{"compound": "Rh2IrTi3", "space_group": "P4/mmm", "system": "(110) slab, 8.2 Å slab", "method": "r2SCAN+D3(BJ)", "E_surf [J/m2]": 2.60}
{"compound": "PtVHf2", "space_group": "P4/mmm", "system": "(110) slab, 9.2 Å slab", "method": "optB86b-vdW", "near-Fermi-level density of states (DOS, window half-width ≈ 0.2 eV) [states/eV per atom]": 1.179, "spin polarization ratio near the Fermi energy [%]": 3.32, "largest local spin magnetic moment μ_spin [Bohr magnetons]": 1.808}
{"compound": "InAg2Mg2", "space_group": "P4/mbm", "system": "point defect Zn_In, 1 out of 6", "method": "LDA", "remark": "doubtful", "near-Fermi-level density of states (DOS, window half-width ≈ 0.4 eV) [states/eV per atom]": 0.262}
{"compound": "monazite-type VLaO4", "system": "point defect P_V, doped with 25% phosphorus", "method": "HSE06", "a-axis length [angstrom]": 6.661, "unit-cell parameter b [angstrom]": 7.242, "c [angstrom]": 8.362, "average distance from the dopant site to its 4 nearest neighbors [angstrom]": 1.543, "ΔV_atom/V_atom [%]": -1.739}
{"compound": "Cd2HgZnS4", "space_group": "Pm", "method": "HSE06", "calculated largest spacing between adjacent energy levels near the Fermi level [eV]": 1.839, "calculated highest occupied to lowest unoccupied eigenvalue gap [eV]": 1.839}
{"compound": "MoCr8", "space_group": "I4/mmm", "system": "(101) surface, 10.8 Å film", "method": "LDA", "remark": "doubtful: it includes the strain energy of another functional's geometry", "E_surf [J/m2]": 3.89}
{"compound": "Pd2Se3", "space_group": "R-3c", "system": "S substituting for Se, 1 in 24", "method": "PBEsol", "near-Fermi-level density of states (DOS, window half-width ≈ 0.4 eV) [states/eV per atom]": 0.518}
{"compound": "In5PdY2Dy", "space_group": "Amm2", "method": "HSE06", "magnetization M [Bohr magnetons per atom]": 0.57}